amorphous 10:1:1 indium-gallium-zinc oxide, O atom (bonded to 4 In; 3.54 Å from the defect) at interstitial H (charge +1; as a hydroxyl; nearest metals Zn at 2.5 Å, In at 2.8 Å, In at 2.9 Å, In at 3.0 Å and In at 3.0 Å) by DFT-r2SCAN (remark: such values missed their lab check; a learned potential made the glass; the structure isn't a minimum in HSE06; includes a lasting rearrangement of the glass) → nuclear quadrupole coupling constant C_Q of ¹⁷O 0.59 MHz, ηQ 0.29
amorphous In-Zn oxide (In:Zn = 1:2), O atom (bonded to 1 In and 3 Zn at 1.97 to 2.10 Å), defect-free, quenched sample 5 by r²SCAN with semicore states (remark: such values missed their lab check; a learned potential made the glass) → nuclear quadrupole coupling constant C_Q of ¹⁷O -1.62 MHz
melt-quenched amorphous InGaZnO4 (quench rate 3 K/ps), O atom (bonded to 1 In and 3 Zn; 2.57 Å from the defect) at an O vacancy (charge +2; the missing O was bonded to 2 In, 1 Ga and 1 Zn; nearest metals Zn at 2.3 Å, Ga at 2.3 Å, In at 2.4 Å, In at 2.4 Å and Zn at 3.7 Å) by LAK on r²SCAN geometries (remark: such values missed their lab check; a learned potential made the glass) → nuclear quadrupole coupling constant C_Q of ¹⁷O 3.31 MHz
amorphous GaZnO_x (Ga/Zn = 5/1), O atom (bonded to 3 Ga at 1.87 to 1.95 Å) (the lower in coupling of 2 such), defect-free, quenched sample 4 by r²SCAN with semicore states (remark: such values missed their lab check; a learned potential made the glass) → nuclear quadrupole coupling constant C_Q of ¹⁷O 2.88 MHz
amorphous In-Zn oxide (In:Zn = 1:5), O atom (bonded to 4 Zn; 2.01 Å from the defect) at interstitial H (charge +1; as a hydroxyl; nearest metals In at 2.5 Å, Zn at 2.5 Å, Zn at 2.6 Å, Zn at 2.8 Å and Zn at 2.8 Å) by HSE06 on r²SCAN geometries (remark: such values missed their lab check; a learned potential made the glass; includes a lasting rearrangement of the glass) → nuclear quadrupole coupling constant C_Q of ¹⁷O -2.28 MHz
amorphous In-Ga-Zn oxide (In:Ga:Zn = 3:1:1), O atom (bonded to 3 In and 1 Zn; 2.80 Å from the defect) at an O vacancy holding one H (charge -1; as H on metal; the missing O was bonded to 3 In and 1 Ga; nearest metals Ga at 1.6 Å, In at 1.8 Å, In at 2.3 Å, In at 2.7 Å and In at 3.4 Å) by DFT-r2SCAN (remark: such values missed their lab check; a learned potential made the glass; metals trap two of the electrons, and in HSE06 such forms are almost never as stable as charge +1) → nuclear quadrupole coupling constant C_Q of ¹⁷O 2.27 MHz, ηQ 0.77
amorphous In-Ga-Zn oxide (In:Ga:Zn = 2:1:2), O atom (bonded to 3 In; 3.72 Å from the defect) at an O vacancy (charge +2; the missing O was bonded to 2 In and 1 Zn; nearest metals In at 1.7 Å, In at 2.4 Å, Zn at 2.8 Å, Ga at 3.1 Å and Zn at 3.5 Å) by DFT-r2SCAN (remark: such values missed their lab check; a learned potential made the glass) → nuclear quadrupole coupling constant C_Q of ¹⁷O 2.86 MHz, ηQ 0.62
amorphous 1:2:1 indium-gallium-zinc oxide, O atom (bonded to 2 In and 1 Ga; to 3 In and 1 Ga without the defect; 3.09 Å from the defect) at an O vacancy with one H 3.9 Å away (charge -1; as H on metal; the missing O was bonded to 1 In and 2 Ga; the metals nearest to the vacant site are In at 1.4 Å, Ga at 1.7 Å, Zn at 2.2 Å, Ga at 2.8 Å and Zn at 3.6 Å) by DFT-r2SCAN (remark: such values missed their lab check; a learned potential made the glass; metals trap two of the electrons, and in HSE06 such forms are almost never as stable as charge +1) → nuclear quadrupole coupling constant C_Q of ¹⁷O 3.55 MHz, ηQ 0.53
amorphous 1:3:6 indium-gallium-zinc oxide, O atom (bonded to 1 In and 2 Ga; 3.55 Å from the defect) at an O vacancy holding one H (charge +1; as H on metal; the missing O was bonded to 1 Ga and 3 Zn; nearest metals Zn at 1.8 Å, Zn at 1.8 Å, Zn at 2.7 Å, Zn at 2.9 Å and Ga at 2.9 Å) by DFT-r2SCAN (remark: such values missed their lab check; a learned potential made the glass; includes a lasting rearrangement of the glass) → nuclear quadrupole coupling constant C_Q of ¹⁷O 5.39 MHz, ηQ 0.34
amorphous InZnO_x (In/Zn = 1/3), O atom (bonded to 1 In and 3 Zn; 3.34 Å from the defect) at interstitial H (charge -1; as a hydroxyl; nearest metals Zn at 2.5 Å, In at 2.5 Å, Zn at 2.6 Å, In at 2.7 Å and Zn at 2.7 Å) by DFT-r2SCAN (remark: such values missed their lab check; a learned potential made the glass; it may ionize in a larger cell; metals trap two of the electrons, and in HSE06 such forms are almost never as stable as charge +1) → nuclear quadrupole coupling constant C_Q of ¹⁷O 3.41 MHz, ηQ 0.20
glassy Ga2O3, O atom (bonded to 3 Ga; 2.91 Å from the defect) at an O vacancy (charge +2; the missing O was bonded to 3 Ga; nearest metals Ga at 2.1 Å, Ga at 2.1 Å, Ga at 2.2 Å, Ga at 3.1 Å and Ga at 3.1 Å) by LAK on r²SCAN geometries (remark: such values missed their lab check; a learned potential made the glass) → nuclear quadrupole coupling constant C_Q of ¹⁷O 5.12 MHz
amorphous In-Ga oxide (In:Ga = 2:1), O atom (neighbours Ga at 1.93 Å (which has 5 O), In at 2.08 Å (5 O), Ga at 2.21 Å (4 O), In at 2.40 Å (6 O); 3.01 Å from the defect) at interstitial H (charge -1; as H on metal; nearest metals Ga at 1.6 Å, In at 2.1 Å, Ga at 3.0 Å, Ga at 3.1 Å and Ga at 3.4 Å) by DFT-r2SCAN (remark: such values missed their lab check; a learned potential made the glass; usually not the lowest form at this charge; the sign means little, as η is near 1) → nuclear quadrupole coupling constant C_Q of ¹⁷O -2.56 MHz, ηQ 0.92